Computed values

CsRb3H4Se4 in P1 by PBEsol → hole conductivity effective mass (directional harmonic mean) 0.815 m_e, highest phonon frequency at q = 0 for the cell used in the calculation 2280 1/cm, CsHSe–RbHSe mixing energy (P-1 endmembers as reference) 3.519 meV/atom
AgCuAl2S4 in I-42m by LDA → hole conductivity effective mass (directional harmonic mean) 0.499 m_e
La4C4S3O in Cm by r²SCAN+D3(BJ) → hole conductivity effective mass (directional harmonic mean) 2.510 m_e
MgHgS2 in R3m by r2SCAN → hole conductivity effective mass (directional harmonic mean) 0.353 m_e, ΔE relative to P-4m2 3.49 meV/atom
Al3GaP2Sb2 in Pm by r2SCAN → hole conductivity effective mass (directional harmonic mean) 0.284 m_e, Al2PSb–Ga2PSb mixing energy (Pmc21 endmembers as reference) 0.332 meV/atom
GaSbSSe3 in P1 by PBEsol → hole conductivity effective mass (directional harmonic mean) 0.349 m_e, shear modulus (VRH average) 8.92 GPa, E_VRH 22.53 GPa, Poisson's ratio (Voigt–Reuss–Hill average) 0.263, polycrystalline longitudinal sound velocity 2.431 km/s
SnSiGe4N8 in Pm by HSE06 (remark: doubtful) → hole conductivity effective mass (directional harmonic mean) 2.019 m_e
CaCu2SiTe4 in I-42m by r2SCAN → hole conductivity effective mass (directional harmonic mean) 0.518 m_e
Rb5AgC2O6F2 in Pm by HSE06 (remark: doubtful) → hole conductivity effective mass (directional harmonic mean) 8.100 m_e
BaSrLuAsO6 in F-43m by BLYP (remark: doubtful) → hole conductivity effective mass (directional harmonic mean) 1.564 m_e
SrPtO3 in P6322 by r²SCAN+D3(BJ) → hole conductivity effective mass (directional harmonic mean) 2.187 m_e, highest phonon frequency at q = 0 for the cell used in the calculation 636.1 1/cm
In7P5As2 in R3m by AK13 → hole conductivity effective mass (directional harmonic mean) 0.277 m_e
Rb3SO4F in P-43m by mBJ (remark: doubtful) → hole conductivity effective mass (directional harmonic mean) 6.293 m_e
SrCa5Ge2O2 in I4/mmm by HSE06 → hole conductivity effective mass (directional harmonic mean) 0.074 m_e
Sc2SbAsSe6 in Pm by HSE06 → hole conductivity effective mass (directional harmonic mean) 0.408 m_e
SrBaTi2N4 in P4mm by PBEsol → hole conductivity effective mass (directional harmonic mean) 0.916 m_e, shear modulus (VRH average) 51.29 GPa, E_VRH 134.7 GPa, elastic modulus C11 197.4 GPa, elastic modulus C12 150.6 GPa
Sn2PbSiO8 in Cmmm by PBEsol (remark: doubtful: the gap is so narrow that the bands may be inverted) → hole conductivity effective mass (directional harmonic mean) 1.630 m_e
Pb4S3Se in Pmmn by PBEsol → hole conductivity effective mass (directional harmonic mean) 0.423 m_e
CdN6 in C2 by r2SCAN → hole conductivity effective mass (directional harmonic mean) 2.363 m_e, highest phonon frequency at q = 0 for the cell used in the calculation 2187 1/cm
Cu2ZnHfS4 in I-42m by TASK (remark: doubtful) → hole conductivity effective mass (directional harmonic mean) 1.802 m_e
CaZn2Al2Se6 in P1 by r²SCAN+D3(BJ) → hole conductivity effective mass (directional harmonic mean) 1.141 m_e
BaCa3S4 in Cmmm by PBEsol → hole conductivity effective mass (directional harmonic mean) 0.513 m_e, shear modulus (VRH average) 35.19 GPa, E_VRH 87.43 GPa, highest phonon frequency at q = 0 for the cell used in the calculation 272.5 1/cm, Poisson's ratio (Voigt–Reuss–Hill average) 0.242, polycrystalline longitudinal sound velocity 5.652 km/s
Bi4SeTe5 in C2/m by r²SCAN+D4 → hole conductivity effective mass (directional harmonic mean) 0.210 m_e
MgY2GeN4 in I-42m by PBEsol → hole conductivity effective mass (directional harmonic mean) 1.594 m_e, shear modulus (VRH average) 30.50 GPa, E_VRH 84.27 GPa, elastic modulus C11 165.2 GPa, elastic modulus C12 98.78 GPa
Rb2AgInI4 in P2/m by SCAN+rVV10 → hole conductivity effective mass (directional harmonic mean) 0.990 m_e
half-Heusler NbIrGe by PBEsol (remark: doubtful) → hole conductivity effective mass (directional harmonic mean) 0.664 m_e
Cs2SrHgCl6 in Fm-3m by r2SCAN (remark: doubtful: two programs disagree under PBEsol) → hole conductivity effective mass (directional harmonic mean) 0.941 m_e
LuAl3O6 in R3 by mBEEF (remark: doubtful) → hole conductivity effective mass (directional harmonic mean) 2.356 m_e
NaScGeBr3Cl3 in P1 by PBEsol → hole conductivity effective mass (directional harmonic mean) 1.245 m_e, shear modulus (VRH average) 7.98 GPa, E_VRH 21.05 GPa, Poisson's ratio (Voigt–Reuss–Hill average) 0.319, polycrystalline longitudinal sound velocity 3.029 km/s
Zn4TaPN6 in Cm by mBJ → hole conductivity effective mass (directional harmonic mean) 1.364 m_e
RbCs2As in Fm-3m by AM05 (remark: doubtful: the gap is so narrow that the bands may be inverted) → hole conductivity effective mass (directional harmonic mean) 0.868 m_e
KLaSe2 in R-3m, with the lattice vectors of RbLaSe2 by PBEsol → hole conductivity effective mass (directional harmonic mean) 0.626 m_e